Computed values

compound	system	method	remark	result
amorphous In-Zn oxide (In:Zn = 1:1)	Zn atom (neighbours O at 1.95, 1.96, 2.00 and 2.12 Å; nearest metal Zn at 2.82 Å), defect-free, quenched sample 1	HSE06 ΔSCF on r2SCAN geometries	not checked against measurements; a learned potential made the glass	ΔBE(Zn 2p) relative to the Zn mean in the defect-free film 0.25 eV
rutile cell of 8 TiO<sub>2</sub> formula units with 2 Ti replaced with La and 1 O atom removed	lowest arrangement found, (001) film at 0% biaxial strain, space group P1, the ideal rutile cell's axes a ≤ b, single domain at 0 K and fixed strain	LDA	the same calculation in r2SCAN+rVV10 missed its lab check; the rutile cell is partly reconstructed; r2SCAN+rVV10 missed a lab check of how strain shifts anatase's soft mode; undoped rutile TiO2 comes out much too soft	induced polarization along the film normal at E = 1 MV/cm (softer bias polarity) 2.13 μC/cm²; out-of-plane W<sub>st</sub> at 1 MV/cm (softer field polarity) 1.07 J/cm³
wurtzite-type Al<sub>0.67</sub>Sc<sub>0.33</sub>N with indium substituted on 16.7% of the cation sites	stress-free, one quasi-random Al24Sc16In8N48 cell	HSE06	-	√(C<sub>33</sub>^D/ρ) 7.79 km/s
t-KNbO<sub>3</sub>(001) (space group P4mm) between Ir-terminated IrAl(001) electrodes in short circuit	17 cation planes thick, ending in KO, CsCl-type IrAl strained to fit the film, abrupt single-domain model, at the interface that the polarization points toward	r2SCAN+rVV10	not checked against measurements; the electrode is strained by up to 6.1%	surface density of contacts between the film's O and the electrode's Ir 6.3 per nm²; min. contact length (film O to electrode Ir) 2.15 Å; ⟨d⟩ of O(film)–Ir(electrode) contacts 2.15 Å; surface density of contacts between the film's K and the electrode's Ir 31.7 per nm²; min. contact length (film K to electrode Ir) 2.67 Å; ⟨d⟩ of K(film)–Ir(electrode) contacts 3.51 Å
freestanding (101)-oriented tetragonal HfO<sub>2</sub> (P42/nmc) thin film with a thickness of 6 cation layers	indexed on a 3.6 × 3.6 × 5.2 Å cell, bare, doped with 1 Si for Hf per 45 Å² cell, dopants in the outermost cation layer	PBEsol on r2SCAN+rVV10 geometries	not checked against measurements; the doped film is only metastable	solution energy with α-cristobalite consumed and monoclinic HfO<sub>2</sub> released 0.612 eV per Si; Δ(E<sub>vac</sub>,near − E<sub>vac</sub>,far) on doping (faces near to and far from the dopants) 0.13 eV
gaseous Fe(dmae)3	dmae: 2-dimethylaminoethoxo	PBE0-D3(BJ)	-	smallest Fe-O interatomic distance, central atom to ligand 1.836 Å; longest Fe-O bond length, centre to ligand 1.879 Å; smallest Fe-N interatomic distance, central atom to ligand 2.238 Å; longest Fe-N bond length, centre to ligand 3.837 Å; intrinsic atomic orbital partial charge on the central iron 1.71 e; net Bader charge on the Fe center 1.80 e
the reaction N(CH3)2* + N2H4* → HN(CH3)2* + NH2NH* on Mo(111)	-	RPBE//rev-vdW-DF2	not checked against measurements	ΔE<sub>rxn</sub> (species adsorbed separately) -0.80 eV
gaseous HfCp2Cl2	name: dichlorobis(cyclopentadienyl)hafnium	binary-encounter-Bethe (BEB) theory on Hartree-Fock orbitals with an ωB97M-V threshold	not checked against measurements; Hartree-Fock's electronic state may differ from DFT's	total electron-impact ionization cross section at 10 eV 0.370 Å²; total electron-impact ionization cross section at 12 eV 1.63 Å²; total electron-impact ionization cross section at 15 eV 4.95 Å²; total electron-impact ionization cross section at 20 eV 11.5 Å²; total electron-impact ionization cross section at 30 eV 21.1 Å²; total electron-impact ionization cross section at 50 eV 29.0 Å²